Calculated properties

trigonal Co<sub>8</sub>Pt in P-31m | r2SCAN | crystallographic density D<sub>x</sub> 10.74 g cm⁻³ | energy of cohesion 4.83 eV atom⁻¹ | density of states at the Fermi level 0.92 per eV per atom
orthorhombic UTcB<sub>4</sub> in Cmmm | r2SCAN | cell volume per atom 10.3 Å3/atom
hexagonal LiTaO<sub>2</sub> in P6<sub>3</sub>/mmc | r2SCAN (remark: without LO-TO splitting) | highest-frequency Γ mode without LO–TO splitting 694 1/cm
rhombohedral InCl<sub>3</sub> in R-3c | r²SCAN+rVV10 | crystallographic density D<sub>x</sub> 3.82 g cm⁻³ | energy of cohesion 3.05 eV atom⁻¹; vs expt.: InCl3 (C2/m): density 3.46 g/cm³ (298 K), cohesive energy 2.92 eV per atom (heats of formation)